| formula | method | remark | thermochemical threshold energy at 0 K [eV] |
|---|---|---|---|
| the gas-phase dissociative electron attachment e⁻ + IrF5 → IrF4 + F⁻ | B2GP-PLYP-D3(BJ)//ωB97X-D3(BJ) | not checked against measurements; includes a large, rough spin-orbit shift | -1.43 |